Calculated properties

transition-state theory on r²SCAN+rVV10 predicts that the reaction O-H* + HfCl4 → O-HfCl3* + HCl at a full inhibitor layer of (dimethylamino)dimethyl(3,3,3-trifluoropropyl)silane (bound by SiMe2(C2H4CF3)(NMe2) + H* → SiC5H10F3* + C2H7N; 2.1 per nm²), less one molecule per cell, on a-SiO2 with a surface OH coverage of 4.1 per nm² (1.45 nm² surface unit cell, gas-phase pressure of 10 Pa) (remark: not checked against measurements; one patch of a glass that a learned potential made; the slab has a lower form; with estimated vibrations) has an Arrhenius activation energy of the surface reaction starting from the adsorbed state at 250 °C of 0.61 eV, a log10(ν / s⁻¹) of the reaction out of the adsorbed state at 250 °C of 13.1, a log10[k(250 °C)/s⁻¹] for the adsorbed precursor state reacting of 7.2, a log10 of the back-reaction rate constant in s⁻¹ at 250 °C of 10.0, an Arrhenius-form activation energy for release of the gaseous product from the surface at 250 °C of 0.35 eV and a log10 of the prefactor of desorption of the gaseous product in s⁻¹ at 250 °C of 15.6.